Computed values

When an H atom (neighbours Ga at 1.67 Å (which has 4 O), In at 2.03 Å (5 O); nearest O at 2.49 and 2.50 Å) at an O vacancy holding two H (charge 0; as two H on metals; the missing O was bonded to 2 In, 1 Ga and 1 Zn; nearest metals Ga at 2.1 Å, In at 2.2 Å, Zn at 2.3 Å, In at 2.5 Å and Zn at 3.2 Å) in non-crystalline InGaZnO4 is calculated with HSE06 on r2SCAN geometries (remark: such values missed their lab check, which had only other elements; a learned potential made the glass), the C_Q(²H) is 0.050 MHz and the EFG tensor asymmetry is 0.60.